Simulation summary

SevenNet-l3i5 (machine-learned potential) run on rhombohedral BaFe2HfO6 (No. 146) finished: lowest optical-branch frequency at the BZ center (negative for an imaginary mode) = 108.2 cm-1
GFN1-xTB (tight binding) run on orthorhombic PbGe9 (No. 44) finished: lowest optical-branch frequency at the BZ center (negative for an imaginary mode) = 30.75 cm-1